Simulation summary

TaNbSe<sub>8</sub> (space group P422, #89) by DFT (LDA) → electronic DOS in a window of about ±0.4 eV centered on the Fermi energy 0.276 states/eV per atom
MgTiZn<sub>6</sub> (space group P4/mmm, #123), neutral magnesium antisite on the titanium site, 32-atom cell, μ<sub>i</sub> = μ<sub>i</sub>(pure element) by PET-MAD-S 1.6 (machine-learned potential) → formation enthalpy 0.88 eV
Zr<sub>3</sub>AlC<sub>2</sub> MAX phase, strontium on the zirconium site (6-fold site), 1/18 substitution by HISS → electronic DOS in a window of about ±0.4 eV centered on the Fermi energy 0.224 states/eV per atom
Cu<sub>2</sub>GeS<sub>3</sub> (space group Cmc2<sub>1</sub>, #36) by DFT-r2SCAN → electron band mass 0.15 m0
FeNiAu<sub>2</sub> (space group P4mm, #99) by DFT-r2SCAN (remark: doubtful: it relaxed to a cell whose proportions differ from the given one's by over 8%) → electronic DOS in a window of about ±0.4 eV centered on the Fermi energy 0.525 states/eV per atom, spin polarisation in the vicinity of the Fermi level -49.29 %, largest atomic spin magnetic moment 3.253 μ_B
Ba<sub>2</sub>H<sub>3</sub>I(11-20) slab (space group P-3m1, #164), 8.9 Å slab by HLE16 → IP 4.87 eV
TaNbN2 (space group P321), neutral Ta-on-Nb antisite (6-fold site), 36-atom cell, from the pure elements by DFT-HSE06 (remark: doubtful: it includes the strain energy of another functional's geometry) → formation enthalpy -0.05 eV
PdGa(001) slab (space group P2<sub>1</sub>3, #198), 12.2 Å slab by N12 → electronic DOS in a window of about ±0.2 eV centered on the Fermi energy 0.285 states/eV per atom
Zn<sub>6</sub>S<sub>2</sub>Se<sub>3</sub>Te (space group Cm, #8), neutral sulfur vacancy (site 1 of 2), 36-atom supercell by DD-PBE0 → calculated largest energy gap near the Fermi level 2.252 eV, calculated E<sub>gap</sub> (HOMO-LUMO) 2.252 eV
RhAu<sub>8</sub> (space group I4/mmm, #139) by DFT-PBEsol → electronic DOS in a window of about ±0.2 eV centered on the Fermi energy 0.507 states/eV per atom, polycrystalline shear modulus in the Voigt-Reuss-Hill approximation 21.87 GPa, VRH-averaged elastic modulus E 63.10 GPa, elastic modulus C<sub>11</sub> 233.1 GPa, elastic modulus C<sub>12</sub> 148.3 GPa, elastic modulus C<sub>13</sub> 173.6 GPa
Fe<sub>3</sub>Ir (space group R-3m, #166) by DFT-PBEsol → longitudinal acoustic velocity (polycrystalline average) 5.359 km s⁻¹, speed of sound (shear waves, polycrystal) 2.769 km s⁻¹, elastic Debye temperature θ<sub>D</sub> 399.8 K
In<sub>3</sub>Ga<sub>2</sub>P<sub>2</sub>Sb<sub>3</sub> (space group C2, #5), neutral phosphorus antisite on the antimony site (site 1 of 2), 30-atom supercell by PBE0 → calculated largest energy gap near the Fermi level 1.302 eV, calculated E<sub>gap</sub> (HOMO-LUMO) 1.302 eV